{"compound": "amorphous 2:1:3 indium-gallium-zinc oxide", "system": "O atom (neighbours In at 2.16 Å (which has 6 O), In at 2.17 Å (6 O), In at 2.19 Å (5 O), In at 2.20 Å (5 O); 2.98 Å from the defect) at an O vacancy (charge +2; the missing O was bonded to 2 In and 2 Zn; nearest metals In at 2.3 Å, In at 2.6 Å, Zn at 2.7 Å, Zn at 3.0 Å and Zn at 3.1 Å)", "method": "HSE06 ΔSCF on r²SCAN geometries", "remark": "not checked against measurements; a learned potential made the glass; without the cell's charged background, about 0.2 eV higher per unit of positive charge", "O 1s BE shift vs. mean O BE of the defect-free film [eV]": 0.56}
{"compound": "baddeleyite-type HfO₂", "system": "substitutional titanium impurity at the hafnium site paired with a substitutional silicon impurity at the hafnium site, in its lowest form at each charge", "method": "HSE06", "remark": "the spin is unsure; not checked against measurements", "change in defect formation energy at -1.5% volumetric strain under hydrostatic deformation, charge state -2, Fermi level at the VBM [meV]": 73, "change in defect formation energy at +1.5% volumetric strain under hydrostatic deformation, charge state -2, Fermi level at the VBM [meV]": -42, "change in defect formation energy at -2% biaxial strain in the (001) plane for charge state -2, with the Fermi level at the VBM [meV]": 75, "change in defect formation energy at +2% biaxial strain in the (001) plane for charge state -2, with the Fermi level at the VBM [meV]": -136, "change in defect formation energy at -1% strain under uniaxial stress along [100], charge state -2, Fermi level at the VBM [meV]": 111, "change in defect formation energy at +1% strain under uniaxial stress along [100], charge state -2, Fermi level at the VBM [meV]": -113}
{"compound": "GaAs", "system": "interstitial titanium atom, net spin 2 μB at charge +2 and 3 μB at charge +1", "method": "r2SCAN", "remark": "such energies were too low in their lab check", "vertical photoluminescence energy for electron capture at charge +2 [eV]": 0.54, "vertical absorption energy for exciting an electron from the defect at charge +1 to the conduction band [eV]": 0.75, "vertical optical emission energy, defect to valence band, charge +1 before capture [eV]": 0.20, "vertical photoionization energy for hole emission from charge state +2 [eV]": 0.42}
{"compound": "initially bare TiN(100) slab with O in place of N at 8.4 per nm²", "system": "recoil ejection of TiO3 from the surface, kick along the outward normal to the group TiO3 as a whole with ligands that it shared with its neighbours, which has 2 Ti-N and 12 O-Ti bonds to the surface and whose Ti lies 0.36 Å below the highest atom, 0.71 nm² cell at 0 K, one trajectory after a recoil of 23.21 eV", "method": "r²SCAN molecular dynamics", "ΔE_pot at 80.59 fs [eV]": 17.47, "ΔE_pot at 104.56 fs [eV]": 15.92, "ΔE_pot at 167.63 fs [eV]": 16.64, "ΔE_pot at 170.15 fs [eV]": 16.64, "ΔE_pot at 199.08 fs [eV]": 15.88}
{"compound": "[Ti(H₃SiO₄)(H₂O)₅]²⁺ in aqueous solution", "system": "octahedral, doublet, ligand bound by 1 O, protonated at O ×3; ligand, in any protonation state: silicate", "method": "B3LYP-D4/C-PCM with no outer waters", "length of the titanium–oxygen bond to the ligand [Å]": 1.848, "d_min(Ti–OH2) [Å]": 2.091, "longest Ti–O(aqua) distance [Å]": 2.161}
{"compound": "α-cristobalite SiO2(101) with 4.9 single silanols per nm²", "system": "band of the Si-O stretch of OH bonded to Hf and Si (one mode per cell) at the reacting site before the step O-HfBr3* + NH3 → O-HfBr2(NH2)* + HBr (earlier: HfBr4 binds at O-H and loses Br as HBr), 1.6 nm² cell", "method": "r²SCAN+rVV10", "remark": "such values missed their lab check in r2SCAN+rVV10; less sure, as it couples to atoms that were held", "harmonic vibrational wavenumber ν̃ [cm-1]": 826, "harmonic band position after H → D exchange [cm-1]": 808}
{"compound": "Ta(CO)₃* dissociation into Ta(CO)₂* + CO* on the nitrogen-terminated (10-11) surface of ε-TaN", "method": "RPBE//rev-vdW-DF2", "remark": "this method puts whole depositions too far uphill", "energy change of the surface reaction, each species adsorbed on its own [eV]": 0.33}
{"compound": "gas-phase abstraction Ru(chd)(CO)3 + Br → Ru(cyclo[CH2CHCHCHCHCH])(CO)3 + HBr", "system": "chd: 1,3-cyclohexadiene", "method": "r²SCAN-D4//ωB97X-D3(BJ)", "remark": "the same calculation in ωB97M-V missed its lab check on activation energies; the saddle lies below the separated products", "Δ‡H at 298 K (doublet PES, referenced to separated reactants) [kJ mol⁻¹]": -50.1}
{"compound": "CH₂/CH₃-covered tetragonal WSi₂(112) (Si-terminated, 4.8 CH₃/nm²)", "system": "1.24 nm² cell", "method": "RPBE//rev-vdW-DF2", "remark": "the same calculation in rev-vdW-DF2 missed its lab check on clean surfaces; the surface itself rearranges", "ΔE_ads relative to the clean surface (positive = weaker adsorption) [eV]": 0.62}
{"compound": "reaction [CH₃][N]1[Si]2[N]([CH₃])[C]12[CH₃]* → cyclo[C(CH₃)(NCH₃)N(CH₃)Si]* on Ni(111)", "method": "r²SCAN+rVV10//rev-vdW-DF2", "remark": "not checked against measurements; a bond is so stretched that an adsorbate may be little more than its pieces", "energy change of the surface reaction, each species adsorbed on its own [eV]": 0.64}
{"compound": "subsurface interstitial N under the ferromagnetic Co(0001) surface", "system": "the most weakly bound atom of an adsorbed layer of 10.5 N atoms/nm² (5 per cell), with the others left on the surface, most stable site up to 2.15 Å deep", "method": "rev-vdW-DF2", "remark": "metastable, as a structure with another adatom moved lies lower", "height of the nitrogen atom over the uppermost atoms of the pristine surface [Å]": -0.82, "minimum N–Co interatomic distance [Å]": 1.82, "r(N···N) to the closest other N in the layer [Å]": 2.74, "Bader effective charge of N [e]": -1.06, "change in slab magnetic moment [Bohr magnetons]": -10.8}
{"compound": "a shorted capacitor of tetragonal (P4mm) PbTiO3 (001) between Ir(001) electrodes", "system": "16 cation planes thick, ending in TiO2 below and PbO above, fcc Ir strained to fit the film, abrupt single-domain model, polarized toward the top interface, planes counted from the interface that the polarization points away from", "method": "r²SCAN+rVV10", "remark": "not checked against measurements", "out-of-plane polar cation–anion displacement δ_z in cation plane 7 [Å]": 0.36, "out-of-plane polar cation–anion displacement δ_z in cation plane 8 [Å]": 0.51, "out-of-plane polar cation–anion displacement δ_z in cation plane 9 [Å]": 0.36, "out-of-plane polar cation–anion displacement δ_z in cation plane 10 [Å]": 0.51, "out-of-plane polar cation–anion displacement δ_z in cation plane 11 [Å]": 0.36, "out-of-plane polar cation–anion displacement δ_z in cation plane 12 [Å]": 0.51}
{"compound": "intermediate complex on the reactant side of the transition state for the gas-phase insertion SnCl₂ + SiHCl → Sn(SiHCl₂)Cl", "system": "singlet", "method": "PW6B95-D3(BJ)//ωB97X-D3(BJ)", "remark": "not checked against measurements", "H(298 K) − ΣH(free reactants, 298 K) [kJ mol⁻¹]": -120.9}
{"compound": "a-InZnO (In:Zn = 1:1)", "system": "In atom (bonded to 5 O; 3.42 Å from the defect) at interstitial H (charge -1; as a hydroxyl; nearest metals Zn at 2.3 Å, Zn at 2.5 Å, In at 2.8 Å, Zn at 3.3 Å and In at 3.3 Å)", "method": "HSE06 on r²SCAN geometries", "remark": "such values missed their lab check, which had only other elements; a learned potential made the glass; it may ionize in a larger cell; metals trap two of the electrons, and in HSE06 such forms are almost never as stable as charge +1", "C_Q(¹¹⁵In) [MHz]": 294}
{"compound": "amorphous 1:3:6 indium-gallium-zinc oxide", "system": "Zn atom (bonded to 4 O; 3.01 Å from the defect) at interstitial H (charge -1; as a hydroxyl; nearest metals Zn at 2.4 Å, In at 2.6 Å, Ga at 2.6 Å, Ga at 2.6 Å and Zn at 2.7 Å)", "method": "HSE06 on r²SCAN geometries", "remark": "such values missed their lab check; a learned potential made the glass; metals trap two of the electrons, and in HSE06 such forms are almost never as stable as charge +1", "⁶⁷Zn quadrupolar coupling constant C_Q [MHz]": 19.0}
{"compound": "reaction RhCp(CO)2* + O* → Rh(cyclo[CCHCHCHCH])(CO)2* + OH* on Rh(100)", "method": "rev-vdW-DF2", "remark": "this method puts whole depositions too far uphill; an adsorbate's ring lies on the surface, and has nearly left its metal", "energy change of the surface reaction, each species adsorbed on its own [eV]": -0.61}